Computed values

- In-doped 4H-SiC (P6₃mc, 3.0×10²¹ cm⁻³, 6.25% of Si sites substituted), periodic array of neutral dopants, site beside 4 C (hexagonal), at the undoped r2SCAN lattice, site symmetry 3m: r2SCAN (remark: not checked against measurements; another form is close in energy, and other methods may prefer it) mean bond distance between the indium atom and its first neighbours 2.099 Å, min. NN distance of In 2.090 Å, maximum nearest-neighbor (NN) distance d_max of In 2.102 Å, magnitude of the In off-centring from the lattice site 0.04 Å, average nearest-neighbor distance of the replaced atom in the undoped crystal 1.888 Å, mean Δa/a0 (free cell) 1.066 %
- In-doped Si (Fd-3m, 3.12 at.% substitutional In, 1.5×10²¹ cm⁻³), neutral dopants in a periodic supercell, lattice constants fixed at the undoped r2SCAN values, -43m site symmetry: r2SCAN (remark: not checked against measurements) mean bond distance between the indium atom and its first neighbours 2.521 Å, magnitude of the In off-centring from the lattice site 0.00 Å, average nearest-neighbor distance of the replaced atom in the undoped crystal 2.357 Å
- indium-doped Si3Ge (P-4m2) containing 2.5×10²⁰ cm⁻³ of substitutional In_Ge (2.08% of that sublattice), neutral dopants periodically arranged in the ordered alloy, cell fixed to the undoped r2SCAN one, site point group -42m: r2SCAN (remark: not checked against measurements) mean bond distance between the indium atom and its first neighbours 2.522 Å, magnitude of the In off-centring from the lattice site 0.00 Å, average nearest-neighbor distance of the replaced atom in the undoped crystal 2.396 Å
- indium-doped Si3Ge (P-4m2) containing 3.8×10²⁰ cm⁻³ of substitutional In_Si (1.04% of that sublattice), ordered alloy, periodic array of neutral dopants, site beside 2 Si and 2 Ge, at the undoped r2SCAN lattice, site symmetry mm2: r2SCAN (remark: not checked against measurements; another form is close in energy, and other methods may prefer it) mean bond distance between the indium atom and its first neighbours 2.534 Å, min. NN distance of In 2.514 Å, maximum nearest-neighbor (NN) distance d_max of In 2.553 Å, magnitude of the In off-centring from the lattice site 0.03 Å, average nearest-neighbor distance of the replaced atom in the undoped crystal 2.379 Å, mean Δa/a0 (free cell) 0.151 %